PBE predicts that MnFe6 [C2/m] has a density of electronic states g(E) within roughly 0.2 eV on either side of the Fermi level of 0.993 states/eV per atom, a spin polarization near the Fermi level of 48.35 % and a maximum spin magnetic moment on a single atom of 2.267 μ_B.
PBE predicts that a (010)-oriented surface of PtNiGeSi [P21/m, No. 11] (7.2-Å-thick slab) has a density of electronic states g(E) within roughly 0.2 eV on either side of the Fermi level of 0.556 states/eV per atom.
RPBE gives the (0001) surface of hcp Gd [P63/mmc] (8.5 Å film) (remark: doubtful) a density of electronic states g(E) within roughly 0.2 eV on either side of the Fermi level of 1.212 states/eV per atom and a spin polarization near the Fermi level of 45.22 %.
PBE gives the (010) surface of AuCuSn2 [Imm2] (5.3 Å film) a density of electronic states g(E) within roughly 0.2 eV on either side of the Fermi level of 0.640 states/eV per atom.
r²SCAN+SOC predicts that a (11-20)-oriented surface of NbAlMo [P3m1, No. 156] (9.0-Å-thick slab) has a density of electronic states g(E) within roughly 0.2 eV on either side of the Fermi level of 0.834 states/eV per atom.
r2SCAN gives the (111) surface of PdSe2 [Pa-3] (10.9 Å film) a density of electronic states g(E) within roughly 0.2 eV on either side of the Fermi level of 0.679 states/eV per atom.
PBE predicts that a slab cut parallel to the (110) plane of RhPd (parent-cubic {100} orientation, thickness of about 8 Å, with replacement of the outermost palladium by platinum) has a density of electronic states g(E) within roughly 0.2 eV on either side of the Fermi level of 1.957 states/eV per atom.
LDA gives a sheet of Mn2FeO6 [Cmce] (1 layer) (remark: not the ground state) a density of electronic states g(E) within roughly 0.2 eV on either side of the Fermi level of 0.681 states/eV per atom, a spin polarization near the Fermi level of -99.59 % and a maximum spin magnetic moment on a single atom of 2.719 μ_B.